Relaxed structures from a DFT study of the gas-phase protolysis SnCl2 + CH3C(O)OH → Sn(CH3C(O)O)Cl + HCl

They can include metastable forms and fragments. Learned potentials proposed many of the starting structures.

A free molecule (2 C, 1 Cl, 3 H, 2 O and 1 Sn atoms, singlet), relaxed in ωB97X-D3(BJ):
9
pbc="F F F"
Sn -1.272 1.435 -1.847
C 1.022 -0.581 0.874
H 0.339 -1.253 1.417
H 1.475 0.109 1.597
H 1.783 -1.191 0.373
C 0.207 0.174 -0.133
O -0.347 1.279 0.173
O 0.025 -0.291 -1.304
Cl -3.231 0.319 -1.151

The reactants' complex (2 C, 2 Cl, 4 H, 2 O and 1 Sn atoms, singlet), relaxed in ωB97X-D3(BJ):
11
pbc="F F F"
Sn -2.141 0.659 1.757
Cl -0.161 0.168 2.996
Cl -2.555 -1.673 1.135
C 1.3 0.576 -1.216
H 1.671 -0.171 -1.93
H 1.05 1.52 -1.716
H 2.091 0.771 -0.473
C 0.112 0.061 -0.467
O -0.773 0.825 -0.055
O 0.108 -1.23 -0.271
H -0.701 -1.507 0.24
